With r2SCAN+rVV10, we obtain for trigonal NbWMoSe6 (P3m1) (using the NbWMoS6 cell parameters) a C33 of 133.5 GPa, a C44 of 40.43 GPa and a Poisson's ratio (Voigt–Reuss–Hill average) of 0.263.